Computed values

Crystal	Case	Functional	Shortest adsorbate–surface O–W distance [angstrom]
benzaldehyde adsorbed on bare W(110)	coverage 0.88 per nm², intact	rev-vdW-DF2	1.98